Computed values

Formula & System & Theory & Remark & Infrared intensity (per cell, summed over both in-plane directions) [km/mol] \\
\hline
amorphous Si$_3$N$_4$ with 4.3 NH$_2$/nm² and 4.3 NH/nm² & band of the rock of NH2 bonded to Si (mixed with the wag of NH2 bonded to Hf and Si; the higher in wavenumber of 2 such; one mode per cell) at the reacting site after the step N-H* + HfCl4 → N-HfCl3* + HCl, simulation cell of 1.2 nm² & DFT-PBEsol & not checked against measurements; one small patch, and a learned potential made the glass; the product may have lower forms; rough, from few k-points & 55 \\